Calculations on Bi at the Te position (next to 2 Pb and 4 Sn) in triclinic PbSnSTe (space group P1, triclinic) (1 in 8) with AM05 (remark: doubtful: it includes the strain energy of another functional's geometry) yield a substitutional energy of 1.32 eV.

With rVV10, we obtain for Ni at the Mo position in 2H-molybdenum diselenide (1 in 8) a substitutional energy of 3.13 eV.

Calculations on Ag at the Hg position in monoclinic HgZn2S3 (space group P2_1, monoclinic) (1 in 4) with r2SCAN+D4 yield a substitutional energy of 0.81 eV.

Calculations on As substituting for Si (next to 6 Pd and 3 Sc) in ScHfPd4Si2 (space group Amm2) (1 in 8) with GGA-PBEsol yield a substitutional energy of 0.37 eV.

Calculations on Ti substituting for Si (4-fold site) in Pt2Si3 (space group P63/mmc) (1 in 18) with rMS-RPBEl (remark: doubtful: it includes the strain energy of another functional's geometry) yield a substitutional energy of -0.58 eV.

Calculations on S substituting for Br in Zn2PBr (space group P-4m2) (1 in 8) with r2SCAN+D4 yield a substitutional energy of 0.77 eV.

Calculations on Mo substituting for Si in hexagonal WSi2 (space group P6222) (1 in 18) with r²SCAN yield a substitutional energy of 2.48 eV.

With r2SCAN+SOC, we obtain for Li substituting for Ag in PtAgCu5Al (space group R3m) (1 in 4) (remark: doubtful: it includes the strain energy of another functional's geometry) a substitutional energy of -0.84 eV.

Calculations on Sn at the Si position in trigonal Ca2Pt6Si3 (space group P31m, trigonal) (1 in 9) with GGA-PBEsol yield a substitutional energy of 1.21 eV.

With r²SCAN, we obtain for Bi at the Ti position (6-fold site) in cubic Ti2Co (space group Fd-3m, cubic) (1 in 16) a substitutional energy of 1.02 eV.

With HSE, we obtain for S at the N position in orthorhombic Na5MoNO4 (space group Cmcm, orthorhombic) (1 in 4) a substitutional energy of -0.46 eV.

With SevenNet-0 (machine-learned potential), we obtain for In substituting for Tl in Li2Tl (space group Cmcm) (1 in 12) a substitutional energy of -0.19 eV.

Calculations on Ni substituting for Hg in HgTe (space group F-43m) (1 in 16) with r2SCAN+rVV10 yield a substitutional energy of 0.69 eV.

With GGA-PBEsol, we obtain for P substituting for Ge (site 1 of 3) in Si8C5Ge3 (space group Cm) (1 in 6) (remark: doubtful: it relaxed to a cell whose proportions differ from the given one's by over 8%) a substitutional energy of -0.66 eV.

With GGA-PBEsol, we obtain for Mn substituting for Hg in Cu2HgSiS4 (space group Pmn21) (1 in 4) a substitutional energy of -0.55 eV.

Calculations on P at the Sb position in rhombohedral ordered LaAs0.5Sb0.5 (space group R-3m, rhombohedral) (1 in 7) with r²SCAN yield a substitutional energy of -0.40 eV.

Calculations on Ag at the Ir position in cubic Y2IrRh (space group Fm-3m, cubic) (1 in 8) with HSE yield a substitutional energy of 1.43 eV.

With BEEF-vdW, we obtain for Ag at the Pt position in tetragonal FePt2Ni9 (space group P4/mmm, tetragonal) (1 in 8) (remark: doubtful: it includes the strain energy of another functional's geometry) a substitutional energy of 1.05 eV.

With GGA-PBEsol, we obtain for Al substituting for Sn in Sn3PtS7Te (space group R3m) (1 in 6) a substitutional energy of -0.98 eV.

With GGA-PBEsol, we obtain for Si at the Al position (site 2 of 2) in trigonal Sc2InAl3N6 (space group P-3m1, trigonal) (1 in 12) a substitutional energy of 1.65 eV.

Calculations on P at the Te position in stannite Cu2HgSnTe4 (1 in 16) with r²SCAN yield a substitutional energy of 0.52 eV.

With GGA-PBEsol, we obtain for Pb substituting for In in Zr2AgIn (space group I4/mmm) (1 in 8) a substitutional energy of 0.19 eV.

Calculations on Hg at the Cu position in tetragonal AgCu2PS4 (space group I-42m, tetragonal) (1 in 8) with GGA-PBEsol yield a substitutional energy of 1.86 eV.

With DFT-LDA, we obtain for Pb substituting for Zn in Zn2SiO4 (space group I-42d) (1 in 8) (remark: doubtful: it includes the strain energy of another functional's geometry) a substitutional energy of 1.82 eV.